DFT results

* PrCrTeO₆ [P-31c]: r2SCAN+U electron mass (in the ab plane) 0.79 m_e, electron mass (along c) 1.1 m_e